According to r²SCAN, monoclinic CaLaAl in #12 has a net magnetic moment μ of 0.00 μ_B/atom.

At the r²SCAN level, orthorhombic Ba4ZnGa3 in #25 shows a net magnetic moment μ of 0.11 μ_B/atom.

According to r²SCAN, triclinic LaO2 in #2 has a net magnetic moment μ of 0.11 μ_B/atom.

At the r²SCAN level, hollandite-type BaRu6O12 shows a net magnetic moment μ of 0.00 μ_B/atom.

According to r²SCAN, orthorhombic NbVFe in #74 has a net magnetic moment μ of 0.51 μ_B/atom.

According to r2SCAN+rVV10, orthorhombic CsEuMgS3 in #63 has a net magnetic moment μ of 1.00 μ_B/atom.

At the r²SCAN level, orthorhombic SrLa4N5 in #71 shows a net magnetic moment μ of 0.10 μ_B/atom.

At the r²SCAN level, orthorhombic LaMg2CrN4 in #31 shows a net magnetic moment μ of 0.12 μ_B/atom.

At the r2SCAN+U+rVV10 level, monoclinic Cr(BF4)Cl in #12 shows a net magnetic moment μ of 0.00 μ_B/atom.

According to r2SCAN+U+rVV10, CoTcO4Cl in P-1 has a net magnetic moment μ of 0.43 μ_B/atom.

According to r2SCAN+rVV10, monoclinic KCeAuTe3 in #11 has a net magnetic moment μ of 0.00 μ_B/atom.

According to r2SCAN+U, trigonal CaMgNiF6 in #163 has a net magnetic moment μ of 0.22 μ_B/atom.